crystal & case & functional & remark & fraction of sites where charge state +1 has the lowest formation energy [%] \\
\hline
an O vacancy holding one H in amorphous In-Ga-Sn-Zn oxide (In:Ga:Sn:Zn = 2:1:1:2) & 12 sampled sites that can trap electrons, Fermi level at the conduction band minimum & HSE06 (relaxed in HSE06) & a learned potential made the glass; not checked against measurements & 100 \\
single H trapped at an O vacancy in amorphous Sn–Zn–O with an Sn:Zn cation ratio of 2:1 & 6 sampled electron trap sites, E_F at the CBM & HISS & a learned potential made the glass; not checked against measurements & 100 \\